Calculations on orthorhombic TiRb2Se3 [Cmcm] with r2SCAN+rVV10 shifted to the HSE06 gap yield a refractive index na at 589 nm of 2.41, a nb(589 nm) of 2.56 and a real part of the refractive index for E ∥ c at 589 nm of 2.10.
With DFT (r2SCAN), we obtain for monoclinic ZnPt3Pd6 [P2_1/m] a Vzz at the Zn nucleus of -1.27 ×10²¹ V/m², a Zn-site field-gradient asymmetry parameter of 0.62, a Zn NQCC (absolute value) of 3.75 MHz and a position of the highest-frequency peak in the zinc NQR spectrum of 1.06 MHz.
With DFT (r2SCAN), we obtain for orthorhombic InAuPtRh [Pmmm] an elastic stiffness C11 of 232 GPa, an elastic stiffness C12 of 175 GPa, an elastic stiffness C13 of 161 GPa, an elastic stiffness C22 of 241 GPa, an elastic stiffness C23 of 148 GPa and an elastic stiffness C33 of 242 GPa.
Calculations on Ge3SiTe4 [Pmn21] with r2SCAN+rVV10 yield a Te 5p orbital occupancy per atom of 4.1 and a Te 5p-band center vs. VBM (occupied states) of -3.51 eV.